RPBE//r2SCAN+rVV10 gives the reaction O-SiI3* + NH3 → O-SiI2(NH2)* + HI (co-reactant's ligand exchange; following O-H* + SiI4 → O-SiI3* + HI; the grafted Si is bonded to one O of the surface) on α-cristobalite SiO2(101) with a single-silanol surface concentration of 4.9 × 10¹⁴ cm⁻² (slab area 1.63 nm² per cell) (remark: not checked against measurements) an adsorption energy E_ads of the reactant (negative = exothermic) of -0.18 eV, a reaction energy from separated reactants to separated products of -0.03 eV, a reaction energy from separated reactants to separated products at the most favorable site found of -0.10 eV, a ΔE_rxn from separated reactants to products still adsorbed on the surface of 0.00 eV and an energy required to desorb the gaseous product of -0.03 eV.
RPBE//r2SCAN+rVV10 gives the etch step I2(g) → I (on a further Si) + I (on a further Si), with the surface's Si-Si parted, and Si-H formed (the first reaction of I2 near the Si-Si back bond of (*Si)(*SiH)2SiI) on H-Si(110) surface with each top Si atom singly terminated (supercell cross-section 1.25 nm²) (remark: not checked against measurements) an adsorption energy E_ads before reaction (negative = exothermic) of -0.02 eV and a reaction energy ΔEr (product relative to isolated reactants) of 1.56 eV.
HSE06-D3(BJ)//r2SCAN+rVV10 gives the etch step (*N)2(*NH)Si(OH) + H2O(g) → (*N)(*NH)Si(OH)2 + *NH (H2O breaking the Si-N back bond (to *N)) on NH2/NH-terminated a-Si3N4 (4.3 NH2 nm⁻², 4.3 NH nm⁻²) (fourfold-coordinated Si, initially 1.64 Å from O and 1.71/1.79/1.86 Å from its N neighbors, 1.86 Å bond dissociates, 1.16 nm² simulation cell) (remark: not checked against measurements; one patch of a glass that a learned potential made; one site of one small amorphous model; the surface is metastable, as it has a lower form) an adsorption energy E_ads before reaction (negative = exothermic) of -0.74 eV.
r2SCAN+rVV10 predicts that the etch step CH2F2(g) → CH2F (on 1 As) + F (on 1 Ga) (CH2F2 breaking its C-F bond) on bare GaAs(110) slab (supercell cross-section 1.35 nm²) (remark: not checked against measurements) has an adsorption energy E_ads before reaction (negative = exothermic) of -0.38 eV and a reaction energy ΔEr (product relative to isolated reactants) of -0.97 eV.
HSE06-D3(BJ)//r2SCAN+rVV10 with a ωB97M-V cluster correction gives the reaction GaCH3(g) + H* → GaH(CH3)* (insertion in a surface bond) at a surface Ge atom on H-covered Ge(111) (1.25 nm² cell) (remark: not checked against measurements) an E_ads before reaction (negative = bound) of -0.37 eV and a ΔE_rxn from the separated reactants to the product of -1.36 eV.
rev-vdW-DF2//r2SCAN+rVV10 predicts that the ligand transfer F* + HI → I* + HF, which hands I to a top Ga atom (originally bonded to 5 F) on fivefold site on the (01-12) surface of GaF3 (2.01 nm^2 surface supercell) (remark: not checked against measurements) has an E_ads before reaction (negative = bound) of -0.83 eV, a reaction energy to the adsorbed products, referenced to the separated reactants, excluding desorption of -0.17 eV and a reaction energy from the separated reactants to the separated products, in the surface's lowest form found of -0.40 eV.
rev-vdW-DF2//r2SCAN+rVV10 gives the reaction O-Mg(C5H5)* + H2O → O-Mg(OH)* + CpH (co-reactant's ligand exchange; following O-H* + MgCp2 → O-Mg(C5H5)* + CpH; the grafted Mg is bonded to two O and one OH of the surface) on (-111) surface of monoclinic HfO2, hydroxylated with 2.3 terminal and 2.3 bridging OH per nm² (slab area 1.31 nm² per cell) (remark: not checked against measurements) an adsorption energy E_ads of the reactant (negative = exothermic) of -1.28 eV, a reaction energy from separated reactants to separated products of -0.19 eV, a reaction energy from separated reactants to separated products at the most favorable site found of -0.40 eV, a ΔE_rxn from separated reactants to products still adsorbed on the surface of -1.10 eV and an energy required to desorb the gaseous product of 0.91 eV.
HSE06-D3(BJ)//r2SCAN+rVV10 predicts that the etch step (*C)3CH + CH3(g) → (*C)3C• + CH4(g) (CH3• taking H) on diamond(111) fully capped with H (one H per top C, 1.0 ML) (supercell cross-section 0.88 nm²) (remark: not checked against measurements) has an adsorption energy E_ads before reaction (negative = exothermic) of -0.12 eV, a reaction energy from separated reactants to separated products of -0.29 eV, an E(adsorbed products) − E(separated reactants) of -0.45 eV and an E_des of the gaseous product of 0.16 eV.
RPBE//r2SCAN+rVV10 gives the reaction GaCl3(g) → GaCl2* + Cl* (dissociative adsorption; GaCl2 goes to the Sb atom and Cl to the Ga atom) at two bonded surface atoms (bare Ga and bare Sb) on clean GaSb(110) (1.58 nm² cell) (remark: not checked against measurements) an E_ads before reaction (negative = bound) of -0.94 eV and a ΔE_rxn from the separated reactants to the product of -0.51 eV.
ωB97M-V//r2SCAN+rVV10 predicts that the reaction O-H* + Sn(OMe)4 → O-Sn(OMe)3* + MeOH (first ligand exchange) on bixbyite In2O3(111) ALD starting surface with 3.4 bridging hydroxyls (OH) per nm² (periodic surface cell, 1.78 nm²) (remark: not checked against measurements) has an E_ads before reaction (negative = bound) of -3.60 eV, a reaction energy from separated reactants to separated products of -1.78 eV, a reaction energy at the most stable site found, from separated reactants to separated products of -1.86 eV, a reaction energy to the adsorbed product state, referenced to the separated reactants, before desorption of -2.55 eV and a ΔE_des of the gaseous product of 0.77 eV.
HSE06-D3(BJ)//r2SCAN+rVV10 predicts that the ligand transfer F* + SiCl4 → Cl* + SiFCl3, which hands Cl to a top Zr atom (originally bonded to 5 F and 3 O; already with 2 Cl in place of as many F) on fluorinated monoclinic ZrO2(-111), with 18.0 F per nm² (1.33 nm² cell) (remark: not checked against measurements; the starting surface has a lower form; the surface is metastable, as it has a lower form) has an E_ads before reaction (negative = bound) of -0.63 eV, a reaction energy from the separated reactants to the separated products of 0.16 eV, a reaction energy to the adsorbed products, referenced to the separated reactants, excluding desorption of -0.22 eV and an energy change on desorption of the gaseous product of 0.39 eV.
r2SCAN+rVV10 predicts that the etch step CHF3(g) → CHF2 (on 1 O) + F (on 1 Ge) (CHF3 breaking its C-F bond) on bare (110) surface of rutile GeO2 (supercell cross-section 1.07 nm²) (remark: not checked against measurements; sensitive to the slab's thickness) has an adsorption energy E_ads before reaction (negative = exothermic) of -0.69 eV and a reaction energy ΔEr (product relative to isolated reactants) of -1.71 eV.
RPBE//r2SCAN+rVV10 gives the reaction Si-H* + AlCl3 → Si-AlCl2* + HCl (ligand exchange on a hydrogen-ended surface) on Si0.5Ge0.5(100)(2×1)-H with all dimer atoms singly H-terminated (periodic surface cell, 1.22 nm²) (remark: not checked against measurements; one random arrangement of the alloy) an E_ads before reaction (negative = bound) of 0.14 eV, a reaction energy from separated reactants to separated products of 1.13 eV, a reaction energy to the adsorbed product state, referenced to the separated reactants, before desorption of 1.01 eV and a ΔE_des of the gaseous product of 0.12 eV.
ωB97M-V//r2SCAN+rVV10 predicts that the reaction AsH3(g) → AsH2* + H* (dissociative adsorption; AsH2 goes to the Ga atom and H to the As atom) at two bonded surface atoms (bare Ga and bare As) on clean (110) face of In0.5Ga0.5As (periodic surface cell, 1.46 nm²) (remark: not checked against measurements; one random arrangement of the alloy) has an E_ads before reaction (negative = bound) of -0.64 eV, a ΔE_rxn from the separated reactants to the product of -0.27 eV and a reaction energy relative to the separated reactants, product at the best site found of -0.73 eV.
rev-vdW-DF2//r2SCAN+rVV10 predicts that the ligand transfer O* + COCl2 → O-COCl* + Cl*, which hands Cl to a top Sn atom (originally bonded to 5 O) on bare rutile SnO2(110) (1.29 nm² cell) (remark: not checked against measurements; sensitive to the slab's thickness) has an E_ads before reaction (negative = bound) of -0.90 eV, a ΔE from the separated reactants to the product of -2.44 eV and a reaction energy relative to the separated reactants, at the most favorable site found of -2.52 eV.